Computed values

PdPt3Ge4 (Pm) by PBE → density of states within about 0.4 eV of the Fermi level 0.293 states/eV per atom, energy of mixing from PtGe and PdGe in the Pnma structure -8.828 meV/atom
GeSiO4 (P-421m), (100) surface plane, 8.7 Å thick by r2SCAN → electron affinity 5.42 eV
In2PAs (P-4m2), neutral As vacancy, periodic cell with 32 atoms by PBE → mean outward shift of the defect site's first shell of neighbours -0.303 Å, largest shift of a host atom 0.416 Å
chalcopyrite MgGeP2 by PBEsol → shear modulus (Hill average) 30.29 GPa, Young's modulus (Hill average) 79.23 GPa, elastic constant C11 106.0 GPa, elastic constant C12 51.08 GPa, elastic constant C13 57.70 GPa, elastic constant C33 78.64 GPa
InGaAlBSb4 (Cm) by LDA → density of states within about 0.2 eV of the Fermi level 0.089 states/eV per atom
ZnGeAsP (I212121) by HSE06 → calculated band gap 1.64 eV
CsCdF3 (R-3m), ε_biaxial = +3%, strain plane (111) in the ordered-cell basis by PBE → lattice constant a 6.640 Å, lattice constant c 7.685 Å
Si2GeSn (P3m1) by PET-OMAD-S (machine-learned potential) → volume 24.0 Å³/atom
In6PAs5 (Pm), Sb substituting for As (site 4 of 5), 1 in 10 by r2SCAN → calculated gap between filled and empty levels 0.076 eV
SiTe2 (I-42d), (110) surface plane, 20.0 Å thick by PBE0@PBE → electron affinity 4.00 eV
wurtzite GaAs by GLLB-SC → calculated band gap 1.16 eV [expt.: GaAs (phase not stated): band gap 1.43 eV (low-temperature grown)]
NiCuAl (Imm2) by PET-OMat-S (machine-learned potential) → lowest optical phonon at the zone centre (negative if imaginary) 176.6 cm⁻¹